{"formula": "EuRh2Ge2 (100) surface", "sg": "No. 139", "case": "4.1 Å film", "xc": "r²SCAN", "remark": "doubtful", "DOS near EF (about ±0.2 eV) [states/eV per atom]": 0.802}
{"formula": "WC-type ZrSe", "sg": "P-6m2", "xc": "DFT-LDA", "DOS near EF (about ±0.2 eV) [states/eV per atom]": 0.124}